{"compound": "Ta₂GeTe", "space_group": "Imm2, orthorhombic", "system": "biaxial ε_∥ = -1.5%, (010) plane", "method": "DFT-PBEsol", "density of states within about 0.2 eV of the Fermi level [states/eV per atom]": 0.245, "mean Fermi velocity [10⁵ m/s]": 3.638, "energy relative to the unstrained cell [meV/atom]": 6.387, "mean in-plane stress, positive in tension [GPa]": -3.542}
{"compound": "Ta2NbCN2", "space_group": "Pm", "system": "+1.5% uniaxial strain along [010]", "method": "DFT-PBE", "density of states within about 0.2 eV of the Fermi level [states/eV per atom]": 0.230, "energy relative to the unstrained cell [meV/atom]": 4.739, "uniaxial stress, positive in tension [GPa]": 8.488}
{"compound": "MoSnO₅", "space_group": "Amm2, orthorhombic", "system": "external pressure of 10 GPa", "method": "DFT-PBE", "remark": "doubtful", "density of states within about 0.2 eV of the Fermi level [states/eV per atom]": 0.136}
{"compound": "AuTe₂Cl", "space_group": "Cmcm, orthorhombic", "system": "external pressure of 1.5 GPa", "method": "DFT-PBEsol", "remark": "doubtful", "density of states within about 0.2 eV of the Fermi level [states/eV per atom]": 0.088}
{"compound": "Pt₃Co₃Fe₂", "space_group": "R-3m, rhombohedral", "method": "RPBE", "density of states within about 0.2 eV of the Fermi level [states/eV per atom]": 0.942, "spin polarisation near the Fermi level [%]": -65.71, "largest spin moment on one atom [μB]": 2.867}
{"compound": "Sn₃CuO₄", "space_group": "P4mm, tetragonal", "system": "external pressure of 3 GPa", "method": "DFT (LDA)", "density of states within about 0.2 eV of the Fermi level [states/eV per atom]": 0.212}
{"compound": "PdPtSTe", "space_group": "R3m, rhombohedral", "system": "in the unit cell of PtNiSTe", "method": "vdW-DF-cx", "density of states within about 0.2 eV of the Fermi level [states/eV per atom]": 0.590, "mean Fermi velocity [10⁵ m/s]": 5.541}
{"compound": "WN", "space_group": "P63mc", "observed": "WN (phase not stated): Young's modulus 390 GPa (single crystal)", "method": "DFT-PBEsol", "density of states within about 0.2 eV of the Fermi level [states/eV per atom]": 0.681, "mean Fermi velocity [10⁵ m/s]": 3.975, "shear modulus (Hill average) [GPa]": 75.03, "Young's modulus (Hill average) [GPa]": 208.8, "elastic constant C11 [GPa]": 378.2, "elastic constant C12 [GPa]": 255.8}
{"compound": "Pt₃NaC", "space_group": "P6/mmm, hexagonal", "method": "DFT (r2SCAN)", "density of states within about 0.2 eV of the Fermi level [states/eV per atom]": 0.197}
{"compound": "Ga₂B₂N₃P", "space_group": "Pmm2, orthorhombic", "system": "external pressure of 4 GPa", "method": "vdW-DF-cx", "density of states within about 0.2 eV of the Fermi level [states/eV per atom]": 0.187}
{"compound": "WMg", "space_group": "Cmmm, orthorhombic", "system": "biaxial ε_∥ = +0.75%, (001) plane", "method": "DFT-PBE", "density of states within about 0.2 eV of the Fermi level [states/eV per atom]": 0.551, "mean Fermi velocity [10⁵ m/s]": 5.060, "energy relative to the unstrained cell [meV/atom]": 2.250, "mean in-plane stress, positive in tension [GPa]": 2.769}
{"compound": "AlBNAs", "space_group": "Pmm2, orthorhombic", "system": "external pressure of 8 GPa", "method": "TPSS", "density of states within about 0.2 eV of the Fermi level [states/eV per atom]": 0.185, "mean Fermi velocity [10⁵ m/s]": 8.629}
{"compound": "Sn₂LaCaO₆", "space_group": "R32, rhombohedral", "method": "DFT-PBE", "density of states within about 0.2 eV of the Fermi level [states/eV per atom]": 0.116}
{"compound": "ScAu2", "space_group": "P6/mmm", "system": "at 3 GPa", "method": "vdW-DF-cx", "density of states within about 0.2 eV of the Fermi level [states/eV per atom]": 0.803, "mean Fermi velocity [10⁵ m/s]": 4.389}
{"compound": "IrNi", "space_group": "R-3m, rhombohedral", "system": "in the unit cell of NiCu", "method": "DFT-PBE", "density of states within about 0.2 eV of the Fermi level [states/eV per atom]": 1.282, "mean Fermi velocity [10⁵ m/s]": 3.824, "largest spin moment on one atom [μB]": 0.000}
{"compound": "ZrVSe₄", "space_group": "P-6m2, hexagonal", "system": "in the unit cell of VReSe₄", "method": "vdW-DF2", "density of states within about 0.2 eV of the Fermi level [states/eV per atom]": 0.292, "spin polarisation near the Fermi level [%]": -21.19, "largest spin moment on one atom [μB]": 1.007}
{"compound": "Hg₄CsAs₃", "space_group": "P4/mmm, tetragonal", "method": "DFT-PBEsol", "density of states within about 0.2 eV of the Fermi level [states/eV per atom]": 0.350}
{"compound": "Ir2Pd", "space_group": "I4/mmm", "method": "DFT-PBEsol", "density of states within about 0.2 eV of the Fermi level [states/eV per atom]": 1.256, "mean Fermi velocity [10⁵ m/s]": 4.145}
{"compound": "GaInNiLa", "space_group": "Cmmm, orthorhombic", "method": "vdW-DF", "density of states within about 0.2 eV of the Fermi level [states/eV per atom]": 0.792}
{"compound": "Mn₄WVCr₂", "space_group": "R-3m, rhombohedral", "method": "LDA+SOC", "density of states within about 0.2 eV of the Fermi level [states/eV per atom]": 1.349}
{"compound": "Ti₃Zr₂N₅", "space_group": "C2/m, monoclinic", "method": "DFT-PBEsol", "density of states within about 0.2 eV of the Fermi level [states/eV per atom]": 0.401}
{"compound": "In₃Ag₅Cu₂", "space_group": "Pm, monoclinic", "system": "biaxial ε_∥ = +1.5%, (001) plane", "method": "DFT (LDA)", "density of states within about 0.2 eV of the Fermi level [states/eV per atom]": 0.331}
{"compound": "PtPd₄Fe₅", "space_group": "P4/mmm, tetragonal", "system": "in the unit cell of Fe₅Co₄Pt", "method": "optB88-vdW", "density of states within about 0.2 eV of the Fermi level [states/eV per atom]": 1.204, "spin polarisation near the Fermi level [%]": -75.78, "largest spin moment on one atom [μB]": 2.733}
{"compound": "MoTiSSe₃", "space_group": "P3m1, trigonal", "system": "in the unit cell of WMoSSe₃", "method": "PBE+D3(BJ)", "density of states within about 0.2 eV of the Fermi level [states/eV per atom]": 0.250}